DFT results

Within ωB97M-V//r2SCAN+rVV10, W(CO)₆/Si(100)-p(2×2), clean surface with buckled dimers (coverage 0.85 per nm², reacted: split into WC5O5 (on Si) and CO (on Si), 1 W-C bond opened) (remark: the same calculation in r2SCAN+rVV10 missed its lab check; other products may be lower) is found to have a reactive chemisorption energy, gas-phase reference (negative = exothermic) of -1.90 eV.
Within rev-vdW-DF2//r2SCAN+rVV10, WF₆ on an aminated monoclinic HfO₂(001) slab with 3.8 bridging NH₂ and 3.8 bridging OH per nm² (coverage 0.95 per nm², reacted: split into WNH2F5 (with NH2 from the surface, on Hf and O) and F (on Hf), 1 W-F bond opened) (remark: not checked against measurements; the surface is metastable, as it has a lower form; other products may be lower) is found to have a reactive chemisorption energy, gas-phase reference (negative = exothermic) of -1.57 eV.
the SiCl₄ adsorption complex on an amorphous SiO₂ surface carrying Si-CH₃ groups (4.1 groups/nm²) (coverage 0.69 per nm², reacted: split into SiCl3 (on O) and Cl (on Si), 1 Si-Cl bond opened) was studied in r2SCAN+rVV10 (remark: not checked against measurements; one small patch, and a learned potential made the glass; other products may be lower), where its reactive chemisorption energy, gas-phase reference (negative = exothermic) equals -1.76 eV.
HF adsorbed on hydroxylated α-Al2O3(0001), with 5.1 terminal OH and 5.1 bridging OH per nm² (coverage 0.73 per nm², reacted: split into F (on Al) and OH2 (with OH from the surface, unbound), 1 F-H bond opened) was studied in ωB97M-V//r2SCAN+rVV10 (remark: not checked against measurements; other products may be lower), where its reactive chemisorption energy, gas-phase reference (negative = exothermic) equals -1.37 eV.